DFT results

Within r2SCAN+U, Li11FeW7O28 [#8] is found to have a maximum atomic magnetic moment μ_max of 3.98 μ_B, a magnetic polarization J of 0.00 T and an energy advantage of parallel spin alignment over the best alternative arrangement of -2 meV per magnetic atom.
Within HSE06 hybrid DFT, InSiS3 [#162] is found to have an atomic volume of 25.4 Å³ per atom.
Ti4GaSn [#187] was studied in r2SCAN+rVV10, where its heat of formation equals -0.42 eV atom⁻¹.
Within HSE06 hybrid DFT, half-Heusler YNiBi [F-43m] is found to have a theoretical E_g^dir of 1.24 eV.